Relaxed structures from a DFT study of SiH3N(CH3)2 adsorbed on Si-terminated NbSi2(10-12) precovered with 16.3 F per nm²

They can include metastable forms and reference structures, such as a clean host or a free molecule. Learned potentials proposed many of the starting structures, and made any amorphous part.

A slab (C2F25H9NNb27Si61), relaxed in rev-vdW-DF2 with the first 45 atoms held:
125
Lattice="14.3393 0 0 -4.658 10.7008 0 0 0 27.5" pbc="T T F"
Si 10.837 1.617 6
Si 6.56 2.243 6.037
Si -0.275 5.184 6
Si 9.787 5.81 6.037
Si 2.952 8.751 6
Si -1.325 9.377 6.037
Si 13.782 0.504 6.487
Si 2.67 4.071 6.487
Si 5.897 7.638 6.487
Nb 8.364 0.541 6.881
Si 4.105 1.081 6.863
Nb 11.592 4.108 6.881
Si 7.332 4.648 6.863
Nb 0.479 7.674 6.881
Si 10.559 8.215 6.863
Nb 0.284 2.986 7.313
Nb 3.511 6.553 7.313
Nb 6.738 10.12 7.313
Nb 1.702 0.082 7.744
Nb 4.929 3.648 7.744
Nb 8.156 7.215 7.744
Si 9.119 3.031 7.763
Si -1.993 6.598 7.763
Si 1.234 10.165 7.763
Si 12.238 1.901 8.138
Si 1.126 5.468 8.138
Si 4.353 9.035 8.138
Si 6.803 2.023 8.588
Si 2.526 2.649 8.626
Si 10.03 5.59 8.588
Si 5.753 6.216 8.626
Si -1.082 9.157 8.588
Si 8.981 9.783 8.626
Si 9.748 0.911 9.076
Si -1.364 4.478 9.076
Si 1.863 8.045 9.076
Nb 4.331 0.947 9.47
Si 0.071 1.487 9.451
Nb 7.558 4.514 9.47
Si 3.298 5.054 9.451
Nb 10.785 8.081 9.47
Si 6.525 8.621 9.451
Nb 10.589 3.393 9.901
Nb -0.523 6.96 9.901
Nb 2.704 10.526 9.901
Nb 11.983 0.509 10.268
Si 5.114 3.392 10.348
Nb 0.892 4.066 10.339
Si 8.319 6.988 10.347
Nb 4.096 7.609 10.364
Si -2.778 10.568 10.414
Si 11.395 5.879 10.707
Si 8.188 2.309 10.773
Si 0.307 9.44 10.775
Si 1.677 6.501 11.037
Si 12.868 3.106 11.185
Si 5.996 6.01 11.191
Si 9.222 9.612 11.167
Si 4.95 10.169 11.217
Si 2.771 2.398 11.256
Si 5.755 1.332 11.704
Si 8.948 4.932 11.65
Si -2.145 8.466 11.667
Nb 3.594 4.896 11.936
Nb 0.263 1.353 12.044
Nb 6.79 8.514 11.972
Si 10.344 1.822 12.075
Si -0.859 5.516 12.085
Si 2.397 9.267 12.126
Nb 9.857 7.406 12.397
Nb 6.689 3.823 12.452
Nb 3.501 0.23 12.556
Si 12.317 0.046 12.818
Nb 11.134 4.433 12.828
Nb 8.006 0.817 12.945
Nb 0.082 7.921 12.877
Si 1.161 4.488 13.015
Si 2.787 7.147 12.983
Si 12.351 2.23 13.549
F 4.534 3.795 13.622
F 7.763 7.297 13.568
F 0.637 2.994 13.68
F 5.459 8.407 13.732
F 9.796 8.947 14.135
Si -3.963 10.545 14.116
Si 3.956 2.212 14.243
Si 7.114 5.754 14.195
Si 4.599 9.697 14.425
Si -2.9 6.723 14.494
F -2.394 10.094 14.474
Si 8.153 3.217 14.589
F 9.711 3.873 14.58
F -1.393 7.477 14.556
Si 0.369 10.35 14.642
F 6.574 0.271 14.734
Si 1.789 5.914 14.764
F 8.749 1.672 14.897
F 11.975 5.18 14.886
F 0.812 8.745 14.872
F 5.783 6.207 14.959
F 2.719 2.72 15.135
F 12.561 2.318 15.151
F 5.161 2.298 15.324
F 8.234 5.864 15.359
F 3.675 8.817 15.418
F 5.749 10.256 15.404
F 0.217 0.31 15.573
F 3.054 5.453 15.635
F 0.716 6.248 15.914
F 10.878 7.191 15.914
F 7.631 3.457 16.084
F -0.206 10.568 16.122
H 0.013 3.199 16.805
H 10.468 2.193 17.099
H -0.935 4.639 17.284
C -0.499 3.702 17.65
H 10.938 4.543 17.614
H 13.72 0.959 17.914
Si 11.107 3.137 18.068
N 12.82 2.851 18.225
H 0.273 3.945 18.403
C 13.304 1.581 18.729
H 12.493 1.019 19.212
H 10.467 2.908 19.398
H -0.233 1.738 19.472
